Relaxed structures from a DFT study of interstitial Pt in ScAl7N8 (Cm)

They can include metastable forms and reference structures, such as a clean host or a free molecule. Learned potentials proposed many of the starting structures, and made any amorphous part.

A periodic cell (Al28N32PtSc4, charge -2), relaxed in r2SCAN with forces of up to 0.30 eV/Å left:
65
Lattice="-5.0116 6.3218 5.4805 5.0116 6.3218 -5.4805 -5.0257 6.3218 -5.484" pbc="T T T"
Al 0.069 11.075 -8.332
N -0.454 9.459 -7.649
Al -2.3 9.504 -7.512
N -0.491 12.549 -7.257
Al -2.397 12.608 -7.278
Pt -4.122 9.027 -6.007
Sc -0.047 9.489 -5.588
N -2.87 6.346 -5.48
Sc -5.013 6.599 -5.467
N 2.18 9.446 -5.506
N -2.131 9.557 -5.542
Sc -4.988 12.392 -5.463
N -2.899 12.548 -5.454
Al -4.932 15.793 -5.466
N -2.981 15.782 -5.404
Al -2.322 7.911 -4.561
N -5.524 14.214 -4.634
N -5.537 17.341 -4.613
Al -2.224 11.082 -4.511
Al -2.41 14.145 -4.534
Al 2.182 7.735 -4.382
N -0.317 7.798 -4.442
N -0.277 11.144 -4.416
N -5.892 11.024 -4.25
N -6.033 7.754 -4.079
Al 0.067 4.807 -2.875
Al -4.937 14.179 -2.861
N -3.089 4.777 -2.776
N 2.017 4.791 -2.818
N -3.05 11.02 -2.768
N -3.079 14.156 -2.767
N -0.742 3.202 -2.722
N -3.039 7.898 -2.749
Al -4.982 11.013 -2.652
Al -4.985 7.874 -2.602
Al 0.009 7.869 -2.611
Al 0.062 11.054 -2.607
N 1.854 7.873 -2.509
Al -2.431 3.147 -2.028
Al -2.48 6.288 -1.867
N -0.612 6.262 -1.91
Al -2.48 12.625 -1.864
N -0.627 12.611 -1.922
N -5.511 12.673 -1.864
Al -7.467 9.457 -1.751
N -5.568 9.458 -1.783
Al -2.462 9.467 -1.815
N -0.561 9.465 -1.793
Al -7.415 12.649 -1.816
N -3.055 12.585 -0.061
Al -4.945 12.671 -0.078
Al -4.9 6.281 -0.004
N -3.006 6.332 -0.045
N -2.941 9.467 0.006
Sc -5.048 9.458 0.258
Al -0.996 3.028 0.488
N -5.575 7.633 0.943
Al -2.384 7.883 0.858
Al -7.423 11.101 0.935
Al -2.385 11.061 0.855
N -5.577 11.31 0.862
Al -2.724 4.824 1.053
N -2.961 7.839 2.649
Al -4.953 7.871 2.761
N -3.084 4.722 2.912

A periodic cell (Al28N32PtSc4, charge -3, atomic moments summing to 0.5 μB), relaxed in r2SCAN with forces of up to 0.36 eV/Å left:
65
Lattice="-5.0116 6.3218 5.4805 5.0116 6.3218 -5.4805 -5.0257 6.3218 -5.484" pbc="T T T"
Al 0.111 11.051 -8.33
N -0.416 9.456 -7.647
Al -2.259 9.457 -7.447
N -0.485 12.52 -7.26
Al -2.395 12.582 -7.245
Sc 0.046 9.457 -5.566
N -1.99 9.457 -5.532
N 2.27 9.457 -5.541
Al -4.904 15.779 -5.47
N -2.954 6.388 -5.445
N -2.954 12.526 -5.445
N -2.962 15.779 -5.353
Al -2.898 8.089 -4.699
Al -2.9 10.825 -4.699
Al -2.43 14.093 -4.553
N -5.486 14.225 -4.618
N -5.485 17.333 -4.618
Al 2.119 7.725 -4.396
N 0.172 7.787 -4.442
N 0.174 11.126 -4.442
N -6.057 7.75 -4.093
N -6.056 11.163 -4.093
N -3.033 4.756 -2.766
Al 0.116 4.81 -2.838
N 2.072 4.767 -2.831
N -3.124 7.924 -2.792
N -3.125 10.99 -2.792
Al -4.9 14.183 -2.85
N -3.033 14.158 -2.766
N -0.586 3.135 -2.591
Al -5.044 7.849 -2.585
Al 0.088 7.885 -2.626
Al 0.089 11.029 -2.627
Al -5.045 11.063 -2.584
N 1.932 7.872 -2.418
Al -2.348 3.135 -1.966
N -0.626 6.309 -1.998
N -0.626 12.603 -1.997
Al -2.473 6.335 -1.933
Al -2.474 12.578 -1.932
N -5.573 9.456 -1.775
Al -2.472 9.457 -1.849
N -0.57 9.457 -1.81
Al -7.407 12.654 -1.765
N -5.496 12.715 -1.779
Al -7.467 9.456 -1.685
Pt 0.584 3.133 -0.678
N -2.946 6.406 -0.113
N -2.946 12.508 -0.113
Sc -0.097 0.256 -0.032
Sc -0.097 6.014 -0.032
Al -4.858 6.264 -0.032
N -2.913 9.457 -0.009
Al -4.857 12.649 -0.031
Sc -5.004 9.456 0.219
Al -1.056 3.135 0.759
N -5.578 7.633 0.886
Al -2.33 7.887 0.852
Al -2.329 11.028 0.852
Al -7.442 11.142 0.928
N -5.578 11.279 0.887
Al -2.891 4.867 1.084
Al -4.897 7.781 2.642
N -2.941 7.824 2.649
N -3.079 4.72 3.062

A periodic cell (Al56N64PtSc8, charge -3, atomic moments summing to 0.5 μB), relaxed in r2SCAN:
129
Lattice="-10.0372 -6.3218 -0.0035 10.0372 -6.3218 0.0035 0.0141 -6.3218 10.9645" pbc="T T T"
Sc 0.021 -12.61 0.011
Sc -4.977 -9.483 0.034
Al -4.924 -6.421 0.016
N -2.991 -6.38 -0.001
Sc 0.031 -6.35 0.018
Al 5.124 -6.219 0.021
N -2.991 -3.156 0.033
Al 0.101 -9.48 0.071
N 2.051 -9.482 0.077
N -7.96 -6.303 0.076
N 2.086 -6.345 0.088
Al 0.022 -3.16 0.053
N 1.965 -3.162 0.085
Sc 4.924 -9.481 0.252
Al 7.572 -7.881 0.898
N 4.53 -7.593 0.941
N -5.523 -5.046 0.934
Al -2.468 -4.749 0.902
Al -2.429 -11.027 0.963
N -0.558 -10.95 1.026
N -0.559 -8.01 1.024
Al -7.46 -7.883 0.981
N -5.583 -7.869 1.022
Al -2.431 -7.932 0.962
Al 2.581 -4.762 0.988
N 4.458 -4.775 1.031
N -0.572 -4.673 0.964
N -0.57 -1.645 0.963
Al 2.673 -11.067 1.067
Al 2.687 -7.904 1.078
N 4.141 -9.475 2.441
Al -9.949 -7.89 2.714
Al 5.083 -7.901 2.75
N 7.044 -7.845 2.689
Al -4.979 -4.753 2.748
N -2.994 -4.77 2.695
Al 0.084 -4.75 2.719
Al -4.992 -11.08 2.798
N -3.073 -11.068 2.767
N 1.901 -11.085 2.84
Al 0.034 -11.047 2.786
N -8.061 -7.906 2.779
Al -4.991 -7.893 2.794
N -3.073 -7.896 2.762
Al 0.034 -7.916 2.785
N 1.9 -7.889 2.846
N 1.977 -4.74 2.785
N -0.454 -3.158 3.433
Al 7.726 -9.448 3.495
N -0.64 -9.482 3.574
Al 2.715 -9.493 3.568
N -5.649 -6.355 3.572
N 4.389 -6.311 3.583
N -0.525 -12.651 3.675
Al 2.524 -12.651 3.692
Al -2.433 -12.65 3.657
Al -7.464 -9.483 3.703
N -5.535 -9.487 3.702
Al -2.52 -9.48 3.665
Al -2.437 -6.31 3.656
N -0.525 -6.311 3.668
Al 2.515 -6.321 3.694
Pt 5.722 -9.705 4.845
N 7.742 -9.429 5.428
Al 0.004 -12.661 5.52
N 1.911 -12.696 5.519
N -2.9 -12.644 5.495
Sc 5.037 -12.357 5.49
N -7.968 -9.48 5.521
N -3.015 -9.491 5.522
Sc 0.003 -9.482 5.495
Sc 9.924 -9.478 5.485
Sc 5.034 -6.573 5.494
N -2.878 -6.35 5.487
Al -0.018 -6.301 5.521
N 1.906 -6.266 5.522
Al -4.991 -9.478 5.553
N 2.08 -9.479 5.633
Al 3.934 -9.497 6.037
Al -2.354 -14.194 6.424
Al -2.477 -11.082 6.439
Al 7.616 -11.053 6.381
Al -7.448 -11.035 6.445
Al -2.476 -7.892 6.437
Al 2.598 -14.246 6.451
N -0.557 -11.144 6.508
N -5.553 -11.034 6.467
N -5.551 -7.934 6.471
N -0.551 -7.825 6.509
N -0.523 -4.867 6.541
N -0.487 -14.084 6.559
Al 2.249 -11.232 6.625
Al 2.268 -7.737 6.611
N 4.037 -11.145 6.835
N 4.077 -7.842 6.785
N -3.099 -14.259 8.207
N 6.938 -11.02 8.209
Al -5.017 -14.234 8.317
Al 0.105 -14.201 8.277
N 2.008 -14.205 8.301
Al -9.947 -11.08 8.255
N -8.038 -11.077 8.291
N -3.065 -11.066 8.257
Al -0.078 -11.081 8.324
Al 5.023 -11.053 8.329
Al -4.988 -11.049 8.258
Al -4.987 -7.913 8.257
N -3.065 -7.898 8.255
Al -0.066 -7.883 8.318
N 1.788 -11.099 8.438
N 1.807 -7.866 8.421
Al -2.402 -15.805 9.125
Al -2.512 -12.679 9.121
N -0.65 -12.682 9.07
Al 7.529 -12.601 9.11
N -5.574 -9.483 9.111
N 4.362 -9.478 9.107
N -0.643 -6.282 9.058
N -0.474 -15.803 9.176
Al 2.592 -15.804 9.192
N -5.515 -12.652 9.195
Al -7.429 -12.633 9.233
Al 2.617 -12.65 9.242
N 4.53 -12.635 9.21
Al -2.516 -9.478 9.186
N -0.604 -9.479 9.197
Al 2.465 -9.483 9.209
N -2.893 -15.802 10.955
N 7.071 -12.576 10.959

A periodic cell (Al56N64PtSc8, charge +2), relaxed in r2SCAN with forces of up to 0.10 eV/Å left:
129
Lattice="-10.0372 -6.3218 -0.0035 10.0372 -6.3218 0.0035 0.0141 -6.3218 10.9645" pbc="T T T"
Sc -4.992 -9.5 0.028
N -2.921 -9.509 0.032
Al 0.041 -9.486 0.032
N 1.985 -9.485 0.007
N 2.043 -6.338 0.007
Al 5.08 -6.333 0.037
N 7.032 -6.335 0.029
Sc -5.008 -3.159 0
Al 0.05 -3.162 0.048
N 1.982 -3.162 0.045
Sc -0.007 -0.01 0.003
Al -5.019 -6.326 0.063
N -3.059 -6.338 0.056
Al 2.552 -11.073 0.94
Al -7.489 -7.895 0.939
Al 2.551 -7.894 0.943
Al 2.55 -4.767 0.944
Al -2.445 -11.068 0.964
N -0.564 -10.973 0.987
N -0.567 -7.968 0.956
Al -2.449 -7.934 0.958
Al 7.581 -7.926 0.956
N -5.612 -7.817 0.977
N 4.441 -7.818 0.983
N 4.432 -4.856 0.982
N -5.6 -4.822 0.983
Al -2.457 -4.731 0.952
N -0.573 -4.671 0.981
N -0.583 -1.688 0.997
Al 0.056 -11.035 2.739
N -8.105 -7.913 2.736
Al -4.962 -7.871 2.713
N -3.062 -7.881 2.741
Al 0.033 -7.916 2.731
N 1.935 -7.919 2.738
Al 5.062 -7.9 2.729
Al -4.955 -4.752 2.734
Al 5.043 -4.764 2.731
N -3.052 -4.747 2.749
Al 0.034 -1.6 2.741
N -3.085 -11.081 2.771
N 1.96 -11.052 2.753
N 6.972 -7.883 2.778
Al 0.025 -4.734 2.753
N 1.925 -4.728 2.752
N -0.629 -9.484 3.521
N -5.585 -6.319 3.506
N 4.38 -6.335 3.498
Al 2.589 -12.657 3.577
Al -7.485 -9.478 3.615
N -5.579 -9.467 3.596
Al -2.501 -9.466 3.608
Al 2.603 -9.472 3.632
N 4.517 -9.484 3.65
Al 2.494 -6.327 3.597
N -0.61 -3.162 3.578
Al -2.423 -12.632 3.652
N -0.512 -12.638 3.661
Al 7.527 -9.489 3.652
Al -2.437 -6.318 3.664
N -0.504 -6.327 3.673
N 2.155 -12.734 5.414
Al 0.283 -12.63 5.377
Sc 0.048 -9.442 5.449
N 2.133 -9.415 5.433
Al -5.106 -9.322 5.39
N -3.137 -9.342 5.411
Sc 4.846 -6.408 5.427
Sc -0.004 -15.739 5.498
N -3.057 -12.617 5.497
Sc 4.965 -12.602 5.485
N -7.931 -9.484 5.483
Al 4.979 -9.541 5.513
N 6.969 -9.528 5.498
N -2.966 -6.302 5.477
Al 0.067 -6.303 5.507
N 2.094 -6.302 5.505
Al -3.393 -10.871 6.332
Al 2.599 -14.236 6.441
N 0.247 -11.135 6.441
Al 7.579 -11.101 6.436
Al -7.453 -11.029 6.417
Al 2.387 -11.049 6.431
N -5.383 -10.926 6.436
Al 2.573 -7.937 6.448
Al -2.454 -7.845 6.413
Al -2.678 -14.337 6.48
N -0.646 -13.999 6.468
N 4.36 -10.977 6.498
N -5.592 -7.967 6.502
N 4.468 -8.033 6.511
N -0.562 -7.782 6.472
N -0.544 -4.792 6.451
Pt -1.661 -12.24 7.089
Al 0.072 -14.238 8.25
N 1.945 -14.206 8.239
Al -9.971 -11.088 8.216
N -8.034 -11.079 8.218
Al 5.029 -11.068 8.234
N 6.964 -11.089 8.24
Al -4.94 -7.927 8.236
N -3.038 -7.942 8.231
Al 0.059 -7.873 8.226
N -3.151 -14.373 8.33
Al -5.081 -11.068 8.314
N -3.114 -11.055 8.256
Al 0.26 -10.976 8.278
Al 5.011 -7.985 8.283
N 1.971 -7.907 8.251
N 2.091 -11.084 8.368
N -0.676 -12.583 8.921
N -5.638 -9.481 9.029
N -0.594 -6.312 9.022
N -0.504 -15.807 9.13
Al 2.519 -15.8 9.138
Al 7.549 -12.661 9.129
Al -2.382 -9.471 9.148
N -0.479 -9.476 9.149
N 4.414 -9.518 9.087
Al -2.437 -15.889 9.178
Al -2.669 -12.758 9.217
Al -7.461 -12.664 9.15
N -5.533 -12.671 9.157
Al 2.656 -12.661 9.183
N 4.549 -12.684 9.168
Al 2.565 -9.482 9.188
Sc -0.005 -12.63 10.908
N -7.956 -12.644 10.96
N -2.919 -9.496 10.956

A periodic cell (Al56N64PtSc8), relaxed in r2SCAN with forces of up to 0.16 eV/Å left:
129
Lattice="-10.0372 -6.3218 -0.0035 10.0372 -6.3218 0.0035 0.0141 -6.3218 10.9645" pbc="T T T"
Sc 0.042 -12.489 0.001
N 2.647 -9.482 0.014
Sc 0.024 -6.413 0.022
Al 5.043 -6.326 0.001
N 1.991 -3.163 0.005
Al 0.042 -3.145 0.014
N -2.816 -9.473 0.06
Al -0.961 -9.461 0.545
Al -7.468 -7.9 0.918
Al 7.59 -7.925 0.924
Al -2.458 -4.699 0.924
N -0.559 -4.668 0.95
Al 2.565 -4.749 0.921
N -0.549 -1.614 0.94
Al 2.672 -11.106 0.958
Al 2.669 -7.864 0.96
N -5.563 -7.834 0.978
N 4.535 -7.757 1.028
N -5.496 -4.891 1.029
N 4.467 -4.813 0.979
Al -2.666 -11.229 1.072
Al -2.668 -7.718 1.072
N -0.85 -11.124 1.243
N -0.838 -7.809 1.225
N 1.933 -11.043 2.729
Al -9.995 -7.901 2.713
N -8.081 -7.906 2.729
N 1.931 -7.923 2.728
Al 0.04 -4.726 2.723
N 1.954 -4.735 2.733
Al 0.031 -11.067 2.834
Al -5.052 -7.88 2.784
Al 0.03 -7.89 2.831
Al 5.105 -7.876 2.763
N 7.01 -7.879 2.767
Al -4.932 -4.766 2.763
N -3.028 -4.757 2.766
Al 4.982 -4.761 2.786
N -3.174 -11.093 2.859
N -3.168 -7.865 2.858
N -0.588 -3.152 3.519
Al 2.507 -12.63 3.625
Al -7.476 -9.48 3.636
N -0.639 -9.476 3.578
Al 2.598 -9.483 3.637
Al 7.571 -9.478 3.642
N -5.661 -6.303 3.551
Al 2.506 -6.334 3.624
N 4.375 -6.341 3.552
Al -2.413 -12.652 3.693
N -0.499 -12.66 3.707
N -5.573 -9.481 3.669
Al -2.536 -9.48 3.673
N 4.523 -9.481 3.658
Al -2.412 -6.306 3.694
N -0.498 -6.297 3.701
N -2.931 -12.649 5.498
Al 0.068 -12.642 5.518
N 2.009 -12.627 5.474
N -7.96 -9.48 5.454
Al -4.958 -9.481 5.498
N -3.008 -9.481 5.521
Sc 0.017 -9.486 5.504
N 2.084 -9.482 5.461
Al 5.076 -9.482 5.509
N 7.04 -9.482 5.501
Sc -4.999 -6.306 5.466
N -2.932 -6.316 5.497
Al 0.071 -6.327 5.51
N 2.012 -6.334 5.473
Sc 5.04 -6.336 5.467
Sc 0.004 -3.162 5.476
Al -2.435 -14.206 6.43
Al 2.592 -14.22 6.364
N -0.558 -14.112 6.441
Al -7.44 -11.059 6.359
Al -2.425 -11.085 6.427
Al 7.6 -11.081 6.433
N -5.56 -10.979 6.432
Al 2.566 -11.043 6.417
N -5.564 -7.983 6.434
Al -2.423 -7.879 6.425
Al 2.568 -7.92 6.415
N -0.56 -4.862 6.426
N -0.546 -11.162 6.482
N 4.444 -10.962 6.464
N 4.447 -8.001 6.463
N -0.543 -7.808 6.475
N -3.095 -14.225 8.23
Al 0.081 -14.204 8.182
N 2.02 -14.187 8.161
N -8.004 -11.084 8.155
Al -4.895 -11.075 8.179
N -3.008 -11.069 8.226
N 1.963 -11.071 8.233
Al 5.044 -11.052 8.218
N 6.936 -11.069 8.232
Al -4.892 -7.884 8.178
N -3.01 -7.897 8.222
Al 0.051 -7.889 8.246
N 1.965 -7.891 8.229
Al 5.049 -7.914 8.217
Al 0.071 -4.793 8.165
Al 0.049 -11.087 8.251
N -0.666 -15.819 8.805
Al 2.785 -15.773 8.924
N -5.43 -9.478 8.916
Al -2.482 -15.81 9.048
N -0.583 -12.672 9.044
N 4.423 -9.482 9.045
N -0.592 -6.32 9.031
Al -2.471 -12.654 9.118
N 4.517 -12.651 9.124
Al -7.419 -12.637 9.109
N -5.512 -12.636 9.117
Al 2.609 -12.645 9.116
Al 7.565 -12.638 9.12
Al -2.432 -9.482 9.146
N -0.505 -9.486 9.139
Al 2.528 -9.48 9.125
Pt 0.813 -16.019 10.21
N -7.889 -12.647 10.948
N -3.059 -12.599 10.947
Sc -4.945 -15.805 10.957
Sc 4.932 -15.808 10.96
N 2.124 -12.658 10.955
N 6.977 -12.673 10.95
Al -4.982 -12.64 10.961
N -2.952 -9.474 10.961

A periodic cell (Al56N64PtSc8, charge -2), relaxed in r2SCAN:
129
Lattice="-10.0372 -6.3218 -0.0035 10.0372 -6.3218 0.0035 0.0141 -6.3218 10.9645" pbc="T T T"
Sc -4.998 -9.488 0.008
Al 0.063 -9.481 0.031
N 2.028 -9.486 0.041
Al -4.969 -6.36 0.027
N -7.968 -6.327 0.012
N 2.082 -6.325 0.026
Al 5.104 -6.285 0.031
N -2.976 -3.16 0.002
Al 0.039 -3.162 0.022
N 1.987 -3.163 0.044
Sc 4.976 -9.491 0.103
Al -2.449 -11.037 0.938
Al -7.46 -7.892 0.946
Al -2.455 -7.923 0.935
Al 7.593 -7.894 0.893
N 4.464 -7.711 0.93
Al -2.451 -4.747 0.896
N -0.564 -4.669 0.936
N -0.563 -1.655 0.94
Al 2.592 -11.101 0.974
N -0.572 -10.957 0.988
N -0.576 -8.003 0.982
Al 2.599 -7.873 0.973
N -5.583 -7.842 0.99
N -5.582 -4.929 0.965
Al 2.584 -4.763 0.953
N 4.467 -4.817 1.01
Al 0.024 -11.055 2.743
Al -9.937 -7.899 2.686
N -8.056 -7.909 2.737
N -3.069 -7.906 2.738
Al 0.02 -7.911 2.741
Al 5.095 -7.847 2.672
N 7.018 -7.845 2.681
N -2.993 -4.772 2.682
Al 0.095 -4.755 2.692
N 1.993 -4.754 2.749
Al -4.981 -11.083 2.777
N -3.066 -11.074 2.75
N 1.906 -11.082 2.763
Al -4.986 -7.906 2.767
N 1.9 -7.894 2.762
Al -4.971 -4.781 2.771
N 4.342 -9.422 3.075
N -0.439 -3.166 3.395
N -0.62 -9.485 3.547
Al 2.598 -9.489 3.545
Al 7.741 -9.423 3.49
N -5.65 -6.378 3.543
Al -2.43 -12.651 3.643
N -0.526 -12.654 3.638
Al 2.531 -12.657 3.649
Al -2.509 -9.483 3.643
Al -2.428 -6.323 3.642
N -0.511 -6.317 3.633
N 4.419 -6.335 3.576
Al -7.468 -9.488 3.669
N -5.535 -9.501 3.671
Al 2.525 -6.334 3.651
Pt 5.857 -10.024 4.917
N 7.808 -9.314 5.389
Al 0.017 -12.662 5.477
N 1.91 -12.71 5.461
N -2.914 -12.637 5.482
Sc 5.04 -12.43 5.496
N -7.968 -9.486 5.482
Al -4.988 -9.478 5.52
N -3.014 -9.505 5.494
Sc 0.055 -9.486 5.456
N 2.176 -9.515 5.54
Sc 9.914 -9.465 5.463
Sc 5.033 -6.451 5.516
N -2.852 -6.397 5.462
Al -0.015 -6.312 5.492
N 1.934 -6.293 5.483
Al 4.046 -9.656 6.067
Al 2.587 -14.256 6.417
Al -2.316 -14.157 6.434
Al -2.456 -11.073 6.413
Al -7.479 -11.033 6.41
N -5.574 -11.023 6.449
Al 7.581 -11.032 6.36
Al -2.451 -7.913 6.411
N -0.455 -14.051 6.55
N -0.534 -11.135 6.469
N -5.565 -7.976 6.458
N -0.53 -7.852 6.469
Al 2.368 -7.779 6.524
N -0.535 -4.874 6.499
Al 2.227 -11.274 6.599
N 4.194 -7.915 6.659
N 3.982 -11.295 6.9
N -3.086 -14.251 8.2
Al -9.967 -11.083 8.216
Al -4.981 -11.056 8.227
N -3.06 -11.061 8.228
N 6.959 -11.041 8.229
Al -4.981 -7.917 8.223
N -3.061 -7.913 8.226
Al -4.994 -14.246 8.277
Al 0.107 -14.192 8.263
N 2.009 -14.203 8.273
N -8.052 -11.079 8.252
Al -0.087 -11.081 8.3
Al 5.052 -11.095 8.328
Al -0.025 -7.89 8.265
N 1.86 -7.883 8.33
N 1.763 -11.093 8.412
N -0.628 -6.305 9.023
Al -2.408 -15.811 9.111
N -0.48 -15.804 9.146
Al 2.57 -15.806 9.144
Al -2.527 -12.673 9.118
N -0.669 -12.674 9.052
Al 7.536 -12.625 9.096
N -5.587 -9.496 9.061
Al -2.487 -9.475 9.149
N 4.375 -9.491 9.062
N -5.52 -12.651 9.166
N 4.546 -12.676 9.225
Al -7.436 -12.642 9.168
Al 2.634 -12.636 9.175
N -0.587 -9.468 9.167
Al 2.476 -9.496 9.161
Sc 0.019 -18.943 10.942
N -2.915 -15.803 10.94
Sc 0.039 -12.662 10.947
N -3.018 -12.672 10.958
N 7.059 -12.613 10.959

A periodic cell (Al56N64PtSc8, charge -4), relaxed in r2SCAN:
129
Lattice="-10.0372 -6.3218 -0.0035 10.0372 -6.3218 0.0035 0.0141 -6.3218 10.9645" pbc="T T T"
Sc 0.047 -12.604 0.014
Sc -4.972 -9.483 0.039
Al -4.911 -6.426 0.025
Sc 0.049 -6.362 0.015
Al 5.128 -6.22 0.029
N -2.971 -3.161 0.026
Al 0.111 -9.483 0.076
N 2.056 -9.484 0.088
N 2.102 -6.358 0.104
N -7.938 -6.288 0.098
Al 0.031 -3.161 0.05
N 1.972 -3.161 0.098
Sc 4.949 -9.483 0.257
Al 7.581 -7.881 0.89
N -5.481 -5.051 0.95
Al -2.456 -4.762 0.887
N -0.557 -4.682 0.949
N -0.557 -1.641 0.949
Al -2.421 -11.029 0.962
N -0.55 -10.952 1.033
N -0.55 -8.014 1.032
Al -7.454 -7.877 0.993
N -5.577 -7.873 1.028
Al -2.421 -7.937 0.963
N 4.559 -7.595 0.955
Al 2.584 -4.768 0.997
N 4.461 -4.772 1.031
Al 2.719 -11.038 1.111
Al 2.721 -7.93 1.112
N 4.11 -9.483 2.377
Al -9.955 -7.891 2.709
N 7.067 -7.855 2.674
N -2.971 -4.786 2.671
Al 0.083 -4.753 2.712
Al -4.99 -11.073 2.802
N -3.07 -11.067 2.761
Al 0.05 -11.043 2.796
N -8.065 -7.906 2.786
Al -4.991 -7.894 2.803
N -3.071 -7.9 2.76
Al 0.051 -7.924 2.796
Al 5.083 -7.911 2.791
Al -4.958 -4.74 2.783
N 1.973 -4.739 2.789
N 1.913 -11.074 2.871
N 1.913 -7.893 2.871
N -0.456 -3.161 3.419
Al 7.717 -9.479 3.482
Al -2.432 -12.656 3.649
N -0.64 -9.484 3.579
Al 2.784 -9.484 3.625
N -5.657 -6.365 3.575
Al -2.432 -6.311 3.649
N 4.381 -6.281 3.579
N -0.521 -12.651 3.669
Al 2.519 -12.651 3.705
Al -7.468 -9.483 3.709
N -5.537 -9.484 3.708
Al -2.518 -9.483 3.665
N -0.52 -6.315 3.667
Al 2.518 -6.316 3.705
Pt 5.636 -9.512 4.814
N 7.721 -9.474 5.383
Al -0.021 -12.673 5.524
N 1.894 -12.706 5.532
N -2.885 -12.617 5.478
Sc 5.043 -12.321 5.472
N -7.977 -9.483 5.526
N -3.012 -9.485 5.523
Sc -0.003 -9.483 5.503
Sc 9.901 -9.481 5.476
Sc 5.039 -6.643 5.471
N -2.88 -6.356 5.476
Al -0.025 -6.293 5.524
N 1.892 -6.259 5.532
Al -4.995 -9.483 5.563
N 2.056 -9.482 5.687
Al 3.91 -9.482 6.091
Al -2.429 -14.224 6.362
Al -2.476 -11.08 6.437
Al 7.594 -11.058 6.355
Al -2.475 -7.888 6.437
Al 2.599 -14.251 6.455
N -0.552 -11.148 6.517
Al -7.439 -11.036 6.451
N -5.553 -11.031 6.479
N -5.552 -7.937 6.479
N -0.548 -7.82 6.517
N -0.531 -14.097 6.554
Al 2.233 -11.24 6.638
Al 2.236 -7.726 6.636
N -0.538 -4.866 6.55
N 4.025 -11.147 6.841
N 4.03 -7.818 6.839
N -3.107 -14.265 8.198
N 6.929 -11.022 8.201
Al -5.02 -14.231 8.327
Al 0.092 -14.207 8.264
N 2.002 -14.211 8.307
Al -9.948 -11.08 8.256
N -8.037 -11.077 8.302
Al -4.987 -11.053 8.259
N -3.062 -11.069 8.258
Al -0.077 -11.087 8.33
Al 5.017 -11.057 8.329
Al -4.987 -7.913 8.259
N -3.062 -7.898 8.257
Al -0.076 -7.88 8.329
N 1.787 -11.105 8.46
N 1.789 -7.861 8.458
Al -2.405 -15.806 9.116
Al -2.51 -12.691 9.109
N -0.648 -12.69 9.07
Al 7.528 -12.596 9.109
N -5.571 -9.483 9.119
N 4.359 -9.483 9.117
N -0.647 -6.277 9.068
N -0.476 -15.805 9.178
Al 2.595 -15.805 9.205
N -5.507 -12.651 9.212
Al -7.418 -12.629 9.249
N 4.531 -12.636 9.215
Al -2.513 -9.483 9.18
N -0.605 -9.483 9.195
Al 2.463 -9.483 9.223
Al 2.62 -12.659 9.253
N -2.887 -15.805 10.952
N -2.965 -12.716 10.954
N 7.073 -12.572 10.956
